First-principles data

W4S5Se3 (space group P3m1), neutral W self-interstitial (W_i), relative to the pure elements, supercell of 36 atoms | PBE (remark: doubtful: it includes the strain energy of another functional's geometry) | E_f 3.9 eV
Mo2GaC MAX phase, neutral N interstitial (N_i), relative to the pure elements, supercell of 32 atoms | PBE (remark: doubtful: it includes the strain energy of another functional's geometry) | E_f 0.6 eV
AgCu7O4 (space group P2/m), neutral Ag self-interstitial (Ag_i), relative to the pure elements, supercell of 24 atoms | PET-OMat-S (machine-learned potential) | E_f 1.7 eV
C15 ZrMo2, neutral B interstitial (B_i), Zr-rich limit, 24-atom supercell | PET-MAD-S 1.6 (machine-learned potential) | E_f 0.6 eV